Computed values

TiO₂ (anatase, 8 f.u.) with V on 2 of the Ti sites and N on 2 of the O sites, most stable configuration found, fully relaxed cell, P21 symmetry, ideal anatase axes with a ≤ b | DFT (LDA) (remark: not checked against measurements; includes local shifts around the defects) | average polar shift of Ti in the a direction: 0.019 Å | polar displacement parallel to b averaged over titanium sites: 0.019 Å | mean Ti polar displacement ⟨uc⟩: 0.000 Å
perovskite phase of SrTiO₃, (111) film at +1% biaxial strain, space group Cc, pseudocubic axes a ≤ b ≤ c | DFT (LDA) (remark: not checked against measurements; functionals disagree on how polar it is; omits the quantum motion that keeps real SrTiO3 non-polar) | average polar shift of Ti in the a direction: 0.028 Å | polar displacement parallel to b averaged over titanium sites: 0.029 Å | mean Ti polar displacement ⟨uc⟩: 0.029 Å
rutile TiO2, (100) film clamped to the lattice of IrO2, space group Pnn2, the ideal rutile cell's axes | DFT-PBEsol (remark: not checked against measurements; undoped rutile TiO2 comes out much too soft) | average polar shift of Ti in the a direction: 0.000 Å | polar displacement parallel to b averaged over titanium sites: 0.000 Å | mean Ti polar displacement ⟨uc⟩: 0.235 Å
rutile-type TiO₂ with 1 Dy and 1 Ta substituted on the Ti sublattice per 8-formula-unit cell, most stable ordering identified (Cm), optimized at zero stress, undistorted rutile axes labeled so that a ≤ b | r2SCAN+rVV10 (remark: not checked against measurements; undoped rutile TiO2 comes out much too soft; includes local shifts around the defects) | average polar shift of Ti in the a direction: 0.033 Å | polar displacement parallel to b averaged over titanium sites: 0.033 Å | mean Ti polar displacement ⟨uc⟩: 0.009 Å
rutile TiO₂ with 1 Ti replaced by Ta and 1 O by N in a supercell of 8 formula units, most stable ordering identified (Cm), optimized at zero stress, undistorted rutile axes labeled so that a ≤ b | DFT-PBEsol (remark: not checked against measurements; undoped rutile TiO2 comes out much too soft; includes local shifts around the defects) | average polar shift of Ti in the a direction: 0.013 Å | polar displacement parallel to b averaged over titanium sites: 0.013 Å | mean Ti polar displacement ⟨uc⟩: 0.000 Å
rutile TiO₂ supercell (8 formula units) containing 1 oxygen vacancy and 2 La substituting for Ti, most stable arrangement found, (001)-oriented film, 0% in-plane biaxial strain, P1 symmetry, axes of the ideal rutile cell, a ≤ b | DFT (LDA) (remark: not checked against measurements; the rutile cell is partly reconstructed; undoped rutile TiO2 comes out much too soft; includes local shifts around the defects) | average polar shift of Ti in the a direction: 0.033 Å | polar displacement parallel to b averaged over titanium sites: 0.023 Å | mean Ti polar displacement ⟨uc⟩: 0.047 Å | ionic polarization P_ion (nominal charges): 7.9 μC cm⁻²
(001)-oriented TiO₂/SnO₂ superlattice in the rutile structure, 1 and 1 cation planes in turn, stress-free, space group Cmm2, the ideal rutile cell's axes a ≤ b | DFT (LDA) (remark: not checked against measurements; undoped rutile TiO2 comes out much too soft) | average polar shift of Ti in the a direction: 0.000 Å | polar displacement parallel to b averaged over titanium sites: 0.000 Å | mean Ti polar displacement ⟨uc⟩: 0.094 Å
rutile-type TiO₂ with 1 Ba and 2 Ta substituted on the Ti sublattice per 8-formula-unit cell, most stable ordering identified (Cm), optimized at zero stress, undistorted rutile axes labeled so that a ≤ b | DFT-PBEsol (remark: not checked against measurements; the rutile cell is probably only metastable; the rutile cell is partly reconstructed; undoped rutile TiO2 comes out much too soft; includes local shifts around the defects) | average polar shift of Ti in the a direction: 0.121 Å | polar displacement parallel to b averaged over titanium sites: 0.121 Å | mean Ti polar displacement ⟨uc⟩: 0.088 Å | ionic polarization P_ion (nominal charges): 29.3 μC cm⁻²
rutile TiO₂ supercell (16 formula units) containing 1 oxygen vacancy and 2 B substituting for Ti, lowest-energy configuration found, relaxed to zero stress, space group P1, parent rutile axes with a ≤ b | DFT (LDA) (remark: not checked against measurements; undoped rutile TiO2 comes out much too soft; includes local shifts around the defects) | average polar shift of Ti in the a direction: 0.015 Å | polar displacement parallel to b averaged over titanium sites: 0.057 Å | mean Ti polar displacement ⟨uc⟩: 0.034 Å
anatase TiO2 with 1 Al for Ti and 1 P for Ti in 8 formula units, lowest arrangement found, stress-free, space group P1, the ideal anatase cell's axes a ≤ b | DFT (LDA) (remark: not checked against measurements; includes local shifts around the defects) | average polar shift of Ti in the a direction: 0.044 Å | polar displacement parallel to b averaged over titanium sites: 0.013 Å | mean Ti polar displacement ⟨uc⟩: 0.003 Å | ionic polarization P_ion (nominal charges): 19.4 μC cm⁻²
anatase TiO₂ co-doped with 1 La and 1 V on Ti sites per 8 formula units, lowest-energy arrangement identified, unstressed, Cm, a ≤ b in the ideal anatase setting | r2SCAN+rVV10 (remark: not checked against measurements; functionals give different space groups; includes local shifts around the defects) | average polar shift of Ti in the a direction: 0.062 Å | polar displacement parallel to b averaged over titanium sites: 0.000 Å | mean Ti polar displacement ⟨uc⟩: 0.054 Å
perovskite cell of 8 SrTiO₃ units with co-substitution of 3 Sr by La and 3 Ti by Al, SG P1, 1 SQS cell, unstressed, pc axes a ≤ b ≤ c | r2SCAN+rVV10 (remark: not checked against measurements; omits the quantum motion that keeps real SrTiO3 non-polar; includes local shifts around the defects) | average polar shift of Ti in the a direction: 0.003 Å | polar displacement parallel to b averaged over titanium sites: 0.005 Å | mean Ti polar displacement ⟨uc⟩: 0.021 Å | ionic polarization P_ion (nominal charges): 0.4 μC cm⁻²
perovskite SrTiO3 with 1 C for Ti in 4 formula units, stress-free, space group P1, pseudocubic axes a ≤ b ≤ c | DFT (LDA) (remark: not checked against measurements; omits the quantum motion that keeps real SrTiO3 non-polar; includes local shifts around the defects) | average polar shift of Ti in the a direction: 0.100 Å | polar displacement parallel to b averaged over titanium sites: 0.122 Å | mean Ti polar displacement ⟨uc⟩: 0.065 Å
rutile TiO₂ with 1 Ti replaced by Al and 1 interstitial hydrogen in a supercell of 8 formula units, most stable arrangement found, (110)-oriented film, +2% in-plane biaxial strain, P1 symmetry, axes of the ideal rutile cell, a ≤ b | DFT (LDA) (remark: not checked against measurements; undoped rutile TiO2 comes out much too soft; includes local shifts around the defects) | average polar shift of Ti in the a direction: 0.039 Å | polar displacement parallel to b averaged over titanium sites: 0.042 Å | mean Ti polar displacement ⟨uc⟩: 0.080 Å
tin-alloyed rutile TiO₂ containing 3 Sn in place of Ti per 8 formula units, one special quasirandom structure, relaxed to zero stress, C2, a ≤ b in the ideal rutile setting | DFT-PBEsol (remark: not checked against measurements; functionals give different space groups; undoped rutile TiO2 comes out much too soft; includes local shifts around the defects) | average polar shift of Ti in the a direction: 0.065 Å | polar displacement parallel to b averaged over titanium sites: 0.065 Å | mean Ti polar displacement ⟨uc⟩: 0.000 Å
perovskite BaTiO₃:Ge (1 Ge_Ti per 8 f.u.), R3m phase, no external stress, a ≤ b ≤ c in pseudocubic notation | DFT-PBEsol (remark: not checked against measurements; includes local shifts around the defects) | average polar shift of Ti in the a direction: 0.079 Å | polar displacement parallel to b averaged over titanium sites: 0.079 Å | mean Ti polar displacement ⟨uc⟩: 0.079 Å
Ruddlesden-Popper Ba3Ti2O7, stress-free, space group Fmm2, the ideal Ruddlesden-Popper cell's axes a ≤ b | r2SCAN+rVV10 (remark: not checked against measurements; functionals disagree on how polar it is) | average polar shift of Ti in the a direction: 0.089 Å | polar displacement parallel to b averaged over titanium sites: 0.089 Å | mean Ti polar displacement ⟨uc⟩: 0.000 Å
perovskite SrTiO₃:Zr (1 Zr_Ti per 4 f.u.), (001) layer biaxially strained by +1%, P1 space group, pseudocubic a axis no longer than b | r2SCAN+rVV10 (remark: not checked against measurements; for one orientation of the dopants; omits the quantum motion that keeps real SrTiO3 non-polar; includes local shifts around the defects) | average polar shift of Ti in the a direction: 0.087 Å | polar displacement parallel to b averaged over titanium sites: 0.086 Å | mean Ti polar displacement ⟨uc⟩: 0.070 Å
rutile-type TiO₂ with 2 Y and 1 W substituted on the Ti sublattice per 8-formula-unit cell, lowest-energy configuration found, zero stress, space group Imm2, ideal rutile axes a ≤ b | DFT (LDA) (remark: not checked against measurements; undoped rutile TiO2 comes out much too soft; includes local shifts around the defects) | average polar shift of Ti in the a direction: 0.032 Å | polar displacement parallel to b averaged over titanium sites: 0.032 Å | mean Ti polar displacement ⟨uc⟩: 0.000 Å
anatase-type TiO₂ containing 1 titanium vacancy and 4 O-site F for every 8 formula units, most stable configuration found, fully relaxed cell, P2 symmetry, ideal anatase axes with a ≤ b | DFT-PBEsol (remark: not checked against measurements; includes local shifts around the defects) | average polar shift of Ti in the a direction: 0.010 Å | polar displacement parallel to b averaged over titanium sites: 0.010 Å | mean Ti polar displacement ⟨uc⟩: 0.000 Å | ionic polarization P_ion (nominal charges): 2.6 μC cm⁻²
RP-phase Sr₄Ti₃O₁₀, (001) film at +3% biaxial strain, space group Aea2, the ideal Ruddlesden-Popper cell's axes a ≤ b | DFT-PBEsol (remark: not checked against measurements; the Ruddlesden-Popper cell can't hold tilts that may lower it) | average polar shift of Ti in the a direction: 0.128 Å | polar displacement parallel to b averaged over titanium sites: 0.128 Å | mean Ti polar displacement ⟨uc⟩: 0.000 Å
perovskite SrTiO₃:Ca (4 Ca_Sr per 8 f.u.), one quasi-random cell, (001) film clamped to the lattice of SrRuO3, space group Pm, pseudocubic axes a ≤ b | DFT (LDA) (remark: not checked against measurements; the perovskite cell's tilts and polarity may come from its cation order; for one orientation of the dopants; omits the quantum motion that keeps real SrTiO3 non-polar; includes local shifts around the defects) | average polar shift of Ti in the a direction: 0.146 Å | polar displacement parallel to b averaged over titanium sites: 0.061 Å | mean Ti polar displacement ⟨uc⟩: 0.000 Å
rutile TiO2 with 1 Mg for Ti and 1 O vacancy in 16 formula units, lowest arrangement found, stress-free, space group Cm, the ideal rutile cell's axes a ≤ b | DFT (LDA) (remark: not checked against measurements; undoped rutile TiO2 comes out much too soft; includes local shifts around the defects) | average polar shift of Ti in the a direction: 0.020 Å | polar displacement parallel to b averaged over titanium sites: 0.020 Å | mean Ti polar displacement ⟨uc⟩: 0.040 Å | ionic polarization P_ion (nominal charges): 8.3 μC cm⁻²
RP-phase Sr₃Ti₂O₇, (001) film at +2% biaxial strain, space group Cmc21, the ideal Ruddlesden-Popper cell's axes a ≤ b | DFT (LDA) (remark: not checked against measurements; functionals give different space groups) | average polar shift of Ti in the a direction: 0.062 Å | polar displacement parallel to b averaged over titanium sites: 0.062 Å | mean Ti polar displacement ⟨uc⟩: 0.000 Å